First-principles data

DFT-r2SCAN gives IrRu<sub>2</sub>W (#63) a K<sub>0</sub> of 353 GPa.
r2SCAN+rVV10 gives InPdRuZn (#216) a K<sub>0</sub> of 178 GPa.
DFT-r2SCAN predicts that BaPd<sub>2</sub>Sn (#62) has a K<sub>0</sub> of 58 GPa.
DFT-r2SCAN gives C<sub>3</sub>Ca<sub>2</sub>Hf<sub>3</sub>O<sub>2</sub> (#139) a K<sub>0</sub> of 174 GPa.